At the r²SCAN level, LaCu4In (space group F-43m) shows a mean Bader basin volume (La) of 19.8 Å³, a mean Bader basin volume (Cu) of 14.7 Å³ and a mean Bader basin volume (In) of 21.3 Å³.
According to HSE, InTlCsCl3 (space group C2/m) has a theoretical least direct gap of 2.38 eV, a theoretical band gap with spin-orbit coupling of 2.04 eV and a theoretical least direct gap with spin-orbit coupling of 2.31 eV.
At the r²SCAN level, TaHfSi (space group I4/mmm) shows an interband ε2 (0.5 eV) of 38, an interband ε2 (0.75 eV) of 31, an interband ε2 (1 eV) of 30, an interband ε2 (1.25 eV) of 29, an interband ε2 (1.5 eV) of 28 and an interband ε2 (2 eV) of 21.
At the r²SCAN+U+rVV10 level, Fe2CsCl6 (space group C2) shows a mean electron effective mass of 12.00 electron masses.